First-principles data

Formula	Space group	System	Method	Result
Sr3TaAl2O9	P-3m1	Hf dopant on a Sr site (site 2 of 2), 1 out of 9	r2SCAN+SOC	density of states within about 0.4 eV of the Fermi level 0.289 states/eV per atom
Ti3MoRh2	P-3m1	-	DFT (r2SCAN)	density of states within about 0.4 eV of the Fermi level 0.480 states/eV per atom
Ti3RhZn2	P4mm	Hg substituting for Zn (next to 1 Rh, 9 Ti and 4 Zn), 1 in 8	DFT-PBEsol	density of states within about 0.4 eV of the Fermi level 0.810 states/eV per atom
Mg2Sc3Hf	P4/mmm	neutral Sc self-interstitial, 24-atom supercell	rev-vdW-DF2	density of states within about 0.4 eV of the Fermi level 1.162 states/eV per atom
Hf11CdSi8	I4/m	-	DFT (r2SCAN)	density of states within about 0.4 eV of the Fermi level 0.479 states/eV per atom
Sn2HgS3	I4/mmm	-	vdW-DF-C09	density of states within about 0.4 eV of the Fermi level 0.264 states/eV per atom
Ag5Cu3	Pmm2	Mn dopant on a Cu site (site 2 of 2), 1 out of 12	DFT-PBEsol	density of states within about 0.4 eV of the Fermi level 0.309 states/eV per atom; spin polarisation near the Fermi level -10.67 %; net spin moment of the cell 3.869 μB; largest spin moment on one atom 3.825 μB
cabriite (Pd2CuSn)	-	-	r2SCAN+SOC	density of states within about 0.4 eV of the Fermi level 0.439 states/eV per atom
GeSiCSn	Pmc21	-	DFT (r2SCAN)	density of states within about 0.4 eV of the Fermi level 0.055 states/eV per atom
Y3Pt2Ni	P21/m	Sr dopant on an Y site (next to 1 Ni and 6 Pt), 1 out of 12	DFT (LDA)	density of states within about 0.4 eV of the Fermi level 0.640 states/eV per atom
Hf2TiSe3Te3	P3m1	Bi dopant on a Te site (site 1 of 3), 1 out of 12	DFT (LDA)	density of states within about 0.4 eV of the Fermi level 0.342 states/eV per atom
BaNi2Cu3	Cmcm	neutral O in an interstitial position, 24-atom supercell	DFT (r2SCAN)	density of states within about 0.4 eV of the Fermi level 0.673 states/eV per atom